Calculations on a Ga atom (bonded to 4 O; 2.67 Å from the defect) at an O vacancy holding one H (charge -1; as H on metal; the missing O was bonded to 1 In, 1 Ga and 1 Zn; nearest metals In at 1.9 Å, Ga at 2.1 Å, Zn at 2.1 Å, Ga at 2.8 Å and Ga at 3.2 Å) in non-crystalline InGaZnO₄ with LAK on r2SCAN geometries (remark: such values missed their lab check; a learned potential made the glass; it may ionize in a larger cell; metals trap two of the electrons, and in HSE06 such forms are almost never as stable as charge +1) yield a gallium-71 quadrupolar coupling C_Q of -14.1 MHz.